Computed values

With r2SCAN, we obtain for Sr6ZnBi2 (space group P-62m) a density of states within about 0.2 eV of the Fermi energy of 0.566 states/eV per atom, a GH of 15.76 GPa, a Young's modulus (Voigt–Reuss–Hill average) of 39.08 GPa, a single-crystal elastic constant C11 of 45.07 GPa, a single-crystal elastic constant C12 of 17.24 GPa and a single-crystal elastic constant C13 of 15.84 GPa.

With r2SCAN+SOC, we obtain for the (100) surface plane of MoRu₆ (space group C2/m) (8.4 Å slab) a work function φ of 4.38 eV.

Calculations on the (100) surface plane of CaNiO₃ (space group I4/mcm) (5.0 Å slab) with HSEsol yield a net spin moment of 0.00 μB per atom.

Calculations on cobalt at the indium position (next to 1 Ga and 3 S) in ordered In₀.₅Ga₀.₅S₀.₅Se₀.₅ (space group R3m) (12.5% Co-doped) with rVV10 yield a computed E_gap (HOMO-LUMO) of 0.000 eV.

With mBEEF, we obtain for a 2D sheet of LaTlI an electron affinity χ of 3.60 eV.

With MACE-MPA-0 (machine-learned potential), we obtain for the (100) surface of CsTl2NbTe4 (space group I-42m) (16.4 Å film) a surface formation energy of 0.11 J/m^2.

With r2SCAN+rVV10+SOC, we obtain for silver at the indium position (site 2 of 3) in ordered Mg₀.₅Zn₁.₅LaIn₂ (space group C222) (1 out of 12) a substitution energy of 0.47 eV.

With HSE06, we obtain for the (100) surface plane of AuAsO₄ (space group I-4) (12.1 Å slab) an IP of 9.09 eV.

With r2SCAN, we obtain for Te substituting for Sb (site 3 of 3) in In2Ga2AsSb3 (space group Pm) (1 in 12) (remark: doubtful: the moment doesn't fit the electron count, so bands are partly filled on this k-mesh) a computed E_gap (HOMO-LUMO) of 0.000 eV.

Calculations on Zr4TiZn5 (space group P4/mmm) with PBEsol yield a heat of formation of -0.28 eV/atom.

With r2SCAN, we obtain for molybdenum at the lithium position in antifluorite Li₂O (1 out of 32) (remark: doubtful: two programs disagree under PBEsol) a maximum local spin moment of 3.389 μ_B.

Calculations on Hf substituting for Y in Ba2YOsO6 (space group Fm-3m) (1 in 4) with mBEEF (remark: not the ground state; doubtful: differences from other cells or methods may come from unequal k-meshes, smearings or other settings) yield a maximum local spin moment of 2.072 μ_B.